Within r2SCAN, V_O near the a-La2O3/a-SiO2 interface (4-coordinated site (all La) in amorphous La2O3, 6.1 Å away from interface 1) (remark: one site in one model; a nearby site is lower; a lower state of another sort isn't counted; includes a wider rearrangement of the stack; not converged with the cell's size; a lower structure may be missing; the same calculation in HSE06 missed its lab check) is found to have a (+2/+1) charge transition level above the VBM of amorphous La2O3 of 2.58 eV.